- tetragonal Sc3SnO(100) slab in P4/mbm, No. 127, 6.2 Å film: optB86b-vdW density of electronic states g(E) within roughly 0.2 eV on either side of the Fermi level 1.022 states/eV per atom
- Nb4V2C3, (10-10)-oriented slab, about 9 Å thick ({11-20} on the underlying hexagonal axes), with Hf for the outermost Nb: HISS density of electronic states g(E) within roughly 0.2 eV on either side of the Fermi level 0.354 states/eV per atom
- MoCoNi2, (001)-oriented slab, about 8 Å thick ({0001} on the underlying hexagonal axes): GGA-PBEsol density of electronic states g(E) within roughly 0.2 eV on either side of the Fermi level 0.856 states/eV per atom
- tetragonal SrCuIn3(100) slab in I4mm, No. 107, 9.0 Å film: HSE (remark: doubtful) density of electronic states g(E) within roughly 0.2 eV on either side of the Fermi level 0.401 states/eV per atom
- hexagonal Pt2Te(0001) slab in P6_3/mmc, No. 194, 13.0 Å film: HISS density of electronic states g(E) within roughly 0.2 eV on either side of the Fermi level 0.235 states/eV per atom
- tetragonal Y3Ru2In(101) slab in P4/mmm, No. 123, 9.8 Å film: r²SCAN density of electronic states g(E) within roughly 0.2 eV on either side of the Fermi level 0.555 states/eV per atom
- Cu3Sn in Pm-3m, (311) surface, 10.3 Å film: r²SCAN density of electronic states g(E) within roughly 0.2 eV on either side of the Fermi level 0.316 states/eV per atom
- PtPdZn4 in C2/m: GGA-PBEsol density of electronic states g(E) within roughly 0.2 eV on either side of the Fermi level 0.280 states/eV per atom, Hill shear modulus 49.23 GPa, Young's modulus (Voigt–Reuss–Hill average) 133.4 GPa, polycrystalline Poisson's ratio ν (Hill average) 0.355, v_L (polycrystal) 4.410 km/s, polycrystalline transverse sound velocity 2.089 km/s
- tetragonal TiNbGe(101) slab in P4/nmm, No. 129, 9.7 Å film: WC density of electronic states g(E) within roughly 0.2 eV on either side of the Fermi level 0.979 states/eV per atom
- rhombohedral Ag2Al3(0001) slab in R-3m, No. 166, 10.8 Å film: LDA density of electronic states g(E) within roughly 0.2 eV on either side of the Fermi level 0.413 states/eV per atom
- tetragonal TaRh2Al(110) slab in P4/mmm, No. 123, 6.1 Å film: HSE03 (remark: doubtful) density of electronic states g(E) within roughly 0.2 eV on either side of the Fermi level 0.485 states/eV per atom
- YZr4Ru5 in P4/mmm, (110) surface, 9.2 Å film: vdW-DF2 density of electronic states g(E) within roughly 0.2 eV on either side of the Fermi level 0.929 states/eV per atom
- hexagonal ScAuIn(10-10) slab in P6_3/mmc, No. 194, 8.3 Å film: GGA-PBEsol density of electronic states g(E) within roughly 0.2 eV on either side of the Fermi level 0.660 states/eV per atom
- orthorhombic V3Al(010) slab in Cmmm, No. 65, 6.4 Å film: WC density of electronic states g(E) within roughly 0.2 eV on either side of the Fermi level 1.060 states/eV per atom
- monoclinic Pd4CuSn(010) slab in C2/m, No. 12, 4.3 Å film: HSE (remark: doubtful) density of electronic states g(E) within roughly 0.2 eV on either side of the Fermi level 0.384 states/eV per atom
- CaY2Te3, (010)-oriented slab, about 9 Å thick, with Mg for the outermost Ca: HSE density of electronic states g(E) within roughly 0.2 eV on either side of the Fermi level 0.441 states/eV per atom
- Sr2Ni4GeSi in P-3m1, (10-10) surface, 3.5 Å film: HISS (remark: doubtful) density of electronic states g(E) within roughly 0.2 eV on either side of the Fermi level 0.610 states/eV per atom
- hexagonal Fe (elemental iron) in P6/mmm, No. 191: SCAN+rVV10 density of electronic states g(E) within roughly 0.2 eV on either side of the Fermi level 1.130 states/eV per atom, mean Fermi velocity ⟨v_F⟩ 2.474 10⁵ m/s, largest local magnetic moment (spin contribution) 2.647 μB; vs lab value: Fe (γ, Fm-3m): ordered moment 0.7 μB (for Fe, neutron diffraction)
- L12 Ni3Sn(111) slab, 8.5 Å film: r²SCAN density of electronic states g(E) within roughly 0.2 eV on either side of the Fermi level 1.249 states/eV per atom
- Ru2Co3, (001)-oriented slab, about 13 Å thick ({110} on the underlying cubic axes), with Pd for the outermost Ru: GGA-PBEsol density of electronic states g(E) within roughly 0.2 eV on either side of the Fermi level 1.218 states/eV per atom, spin polarization near E_F -48.46 %, largest local magnetic moment (spin contribution) 1.903 μB
- rhombohedral Ag6Cu(11-20) slab in R-3, No. 148, 11.2 Å film: r2SCAN+SOC density of electronic states g(E) within roughly 0.2 eV on either side of the Fermi level 0.294 states/eV per atom
- orthorhombic Ti6CO2(001) slab in Pnnm, No. 58, 17.8 Å film: HISS density of electronic states g(E) within roughly 0.2 eV on either side of the Fermi level 0.390 states/eV per atom
- tetragonal BaPt4Al4 in I4/m, No. 87: r²SCAN density of electronic states g(E) within roughly 0.2 eV on either side of the Fermi level 0.328 states/eV per atom
- orthorhombic FeCoNi(001) slab in Pnma, No. 62, 11.2 Å film: r²SCAN density of electronic states g(E) within roughly 0.2 eV on either side of the Fermi level 0.566 states/eV per atom
- Hf4GePN2 in P-6m2, (11-20) surface, 6.6 Å film: r²SCAN density of electronic states g(E) within roughly 0.2 eV on either side of the Fermi level 0.521 states/eV per atom
- LaRu2GeN in Cmcm, (100) surface, 3.9 Å film: GGA-PBEsol density of electronic states g(E) within roughly 0.2 eV on either side of the Fermi level 0.641 states/eV per atom
- cubic HfRuFeGa(110) slab in F-43m, No. 216, 4.3 Å film: r²SCAN density of electronic states g(E) within roughly 0.2 eV on either side of the Fermi level 0.569 states/eV per atom, spin polarization near E_F -46.32 %, largest local magnetic moment (spin contribution) 2.711 μB
- Ag5In2Sn2 in P-1, (010) surface, 15.2 Å film: HISS density of electronic states g(E) within roughly 0.2 eV on either side of the Fermi level 0.312 states/eV per atom
- rhombohedral Pt2PdGe4 in R-3m, No. 166: HISS density of electronic states g(E) within roughly 0.2 eV on either side of the Fermi level 0.269 states/eV per atom
- SrAu2ZnGa in I-4m2, (100) surface, 12.9 Å film: GGA-PBEsol density of electronic states g(E) within roughly 0.2 eV on either side of the Fermi level 0.460 states/eV per atom
- tetragonal Rh5Cu(101) slab in P4/mmm, No. 123, 5.2 Å film: HSE density of electronic states g(E) within roughly 0.2 eV on either side of the Fermi level 0.889 states/eV per atom
- tetragonal SrMg4(110) slab in I4/m, No. 87, 15.2 Å film: r²SCAN density of electronic states g(E) within roughly 0.2 eV on either side of the Fermi level 0.559 states/eV per atom